At the DFT (r2SCAN) level, calcium magnesium arsenide (CaMg2As2) in P-3m1, trigonal shows a calculated minimum vertical band gap of 2.333 eV. According to GW (G0W0 from PBE), vaterite CaCO3 (Ama2 model) (P = 2.5 GPa) has a calculated minimum vertical band gap of 8.078 eV. According to PBE0@PBE, a 2D form of indium selenide (InSe) has a calculated minimum vertical band gap of 2.769 eV. At the DFT (PBEsol) level, GeSi3O8 in C2/m (at 4 GPa) shows a calculated minimum vertical band gap of 4.030 eV.